DFT results

| Compound | Case | Method | Remark | Result |
|---|---|---|---|---|
| otherwise Cl-covered Si(001)-2×1 | reaction SiHCl(g) → SiHCl* (addition to dangling bonds; the Si atom bridges the two sites) at the two atoms of one dimer (bare Ge and bare Ge), 2.36 nm² cell | r2SCAN+rVV10 | this method missed its lab check on barriers; no saddle was found | barrier height with respect to the start of the path 0.00 eV |
| pristine Mo(110) | isopropoxodimethylaluminium adsorbed, 1.12 nm² cell | optB88-vdW//r2SCAN+rVV10 | not checked against measurements | adsorption energy for molecular (undissociated) adsorption, negative if favourable -2.50 eV |
| MoO2I adsorbed on Si-terminated Mo5Si3(110) | - | RPBE//rev-vdW-DF2 | the same calculation in rev-vdW-DF2 missed its lab check | ΔE$_{ads}$ (negative for stable adsorption) -2.81 eV; formation energy (reference phases: Mo(s), HI(g), H$_2$O(g), H$_2$(g)) -1.55 eV |
| amorphous Al$_2$O$_3$ with 7.2 OH/nm² | reaction O-H* + PH3 → O-PH2* + H2, 1.11 nm² cell, gas at 10 Pa | transition-state theory on optB88-vdW//r2SCAN+rVV10 | r2SCAN+rVV10 missed its lab check on sticking probabilities; includes a surface proton's move; one patch of a glass that a learned potential made; other bonds change too; the slab has a lower form | Arrhenius parameter E$_a$ for the rate constant from the adsorbed state at 250 °C 2.25 eV; log10(k/s⁻¹) from the adsorbed state at 250 °C -10.7 |
| 75% Zr-substituted monoclinic HfO$_2$, P21/c, with dopant layers occupying successive neighbouring cation planes perpendicular to c of the polar phase | stress-free, Zr24Hf8O64 cell | r2SCAN+rVV10 | - | crystallographic density 6.915 g cm⁻³; effective polar phonon frequency 349 cm^-1 |
| second intermediate in the aqueous cleavage of the Si-O bond of Si(OH)3-OAl(OH)3⁻ (a cluster model of a silicate of Al) by water (helped by H3PO4) | 3 further explicit waters, etchant at 1 mol/L, associative path; at this point: adduct | B3LYP-D4/C-PCM | - | internuclear distance of the scissile Si–O bond to the leaving group 1.854 angstrom |
| TaN(001)/amorphous SiO$_2$/TaN(001) with an excess of 4.0 O atoms nm⁻² | mean line of the regular O atoms 3 to 5.5 Å from the metal in the amorphous SiO2 in a stack | LAK ΔSCF on r2SCAN geometries | one small model of the interface; the oxide's binding energies are probably too high | Fermi-level-referenced O 1s binding energy (calibrated with one measured line) 532.63 eV |
| bare Cu(111) | reaction Hf(NMe2)4 → Hf(NMe2)3* + NMe2* (Hf(NMe2)4 = tetrakis(dimethylamido)hafnium) at a full inhibitor layer of CF3COOH (bound by CF3COOH → C2O2F3* + ½ H2; 6.1 per nm²), 1.48 nm² cell | r2SCAN+rVV10 | not checked against measurements; a lower path may exist; from a constrained structure, not a true saddle; the adsorbed precursor is ionized, so this holds only at about one per cell; the inhibitors move aside, over an unknown barrier | activation barrier relative to the adsorbed state 4.71 eV |
| gas-phase reaction Pt(OAc)2 → Pt(OAc) + OAc | - | r2SCAN-D4//PBE0-D3(BJ) | not checked against measurements | BDE at 298 K 452.3 kJ/mol |
| a Si dangling bond (backed by two Si and one O) near the interface of SiO2 on Si0.75Ge0.25(001) strained to Si | 0.7 Å into the Si0.75Ge0.25 from interface 2, total charge 0, reaction: Si-H + HF → Si-F + H2 | r²SCAN | one path at one site in one model; an end point may not be fully relaxed; not checked against measurements | activation barrier in the forward direction 1.23 eV |
| the reaction BCl* + H* → HCl* + B* on Rh(211) | - | rev-vdW-DF2 | this method missed its lab check; freeing the products takes more than this barrier; probably too high; only an estimate, as no saddle converged; a reactant or product has no intact minimum | energy barrier measured from the isolated adsorbed reactants 1.20 eV |
| o-HfO$_2$(100)/a-SiO$_2$ heterostructure | O atom (bonded to 1 Si at 1.64 Å and 2 Hf at 2.16 to 2.17 Å; 0.1 Å into the amorphous SiO2 from the interface) in a stack | r2SCAN ΔSCF on HSE06 geometries | atoms' shifts narrowly missed their lab check; one small model of the interface; includes this model's interface dipole | O 1s binding energy shift with respect to the average peak position within the orthorhombic HfO$_2$ 0.49 eV |